* tantalum cobalt phosphide (TaCoP) [Pnma, #62]: r2SCAN electron occupation of the 5d subshell per tantalum atom 4.3, centroid of the occupied Ta 5d PDOS (E_F = 0) -3.71 eV, electron occupation of the 3d subshell per cobalt atom 7.9, centroid of the occupied Co 3d PDOS (E_F = 0) -2.58 eV, electron occupation of the 3p subshell per phosphorus atom 3.6, centroid of the occupied P 3p PDOS (E_F = 0) -6.15 eV
* Ni-Rh-Sn compound NiRhSn2 [Pmc21, #26]: r2SCAN electron occupation of the 5p subshell per tin atom 2.6, centroid of the occupied Sn 5p PDOS (E_F = 0) -3.39 eV